{"formula": "Cu2GaAlO4", "sg": "C2/m", "case": "(010) surface, 7.4 Å film", "xc": "DFT-PBE", "surface energy [J/m²]": 1.06}
{"formula": "ordered Sn0.5Si4.5C", "sg": "#143", "xc": "DFT-PBE", "electron effective mass [electron masses]": 0.29}
{"formula": "MgZnO2", "sg": "C2/m", "expt.": "Mg0.5Zn0.5O (alloy): band gap 4.5 eV (film, metastable solid solution)", "xc": "DFT-PBEsol", "theoretical widest gap near the Fermi level [eV]": 2.176, "theoretical gap between filled and empty levels [eV]": 2.176}
{"formula": "ordered Zn2Sn0.5Si0.5O4", "sg": "#82", "xc": "PW91", "theoretical widest gap near the Fermi level [eV]": 1.854, "theoretical gap between filled and empty levels [eV]": 1.854}
{"formula": "Sb2SSeTe", "sg": "#160", "xc": "PBE+D3(BJ)", "formation energy [eV per atom]": -0.25}
{"formula": "ordered In0.25Ga0.75N", "sg": "#215", "xc": "DFT-PBE", "bulk modulus [GPa]": 156}
{"formula": "ordered Ga0.2Al0.8As0.8Sb0.2", "sg": "#160", "xc": "PET-MAD-S 1.6 (machine-learned potential)", "remark": "without LO-TO splitting", "highest zone-center phonon [cm⁻¹]": 381}
{"formula": "wurtzite HgSe(11-20)", "sg": "#186", "case": "6.5 Å thick layer", "expt.": "HgSe (F-43m): ionisation energy 5.8 eV (photoelectric threshold)", "xc": "DFT (LDA)", "ionization energy [eV]": 5.63}